crystal; functional; theoretical band gap Eg [eV]; experiment
1T-NbSe2; r2SCAN+rVV10; 0.00; NbSe2 (2H, P63/mmc): band gap 0 eV (a metal, no gap)